compound; symmetry; system; theory; remark; result
a-HfO2/ML-WS2; -; "O atom (bonded to 3 Hf at 2.00 to 2.18 Å; 2.4 Å from the defect's centre; 4.1 Å into the amorphous HfO2 from the interface) at an O vacancy (charge +1; spin moment 1 μB; 3.2 Å into the amorphous HfO2 from the interface) in a stack"; HSE06 ΔSCF on HSE06+D3(BJ) geometries; "atoms' shifts narrowly missed their lab check; one small model of the interface; the mean of any spin-split line"; core-level shift (CLS) of O 1s from its mean binding energy inside the pristine (defect-free) amorphous HfO2 0.39 eV
monoclinic ZrO2; P21/c; Ir on Zr's site, charge -3, atom: O with 1 Ir at 2.07 Å and 3 Zr at 2.11 to 2.25 Å, 2.1 Å from the defect; r2SCAN ΔSCF; such values missed their lab check; "oxygen 1s core-electron binding energy minus its value at the same site in the defect-free lattice -0.53 eV; O 1s BE shift referenced to the mean over O sites in the pristine host -0.31 eV; initial-state O 1s binding-energy shift with respect to the corresponding site in the pristine crystal -0.42 eV; screening contribution to the O 1s binding-energy shift with respect to the corresponding site in the pristine crystal -0.11 eV"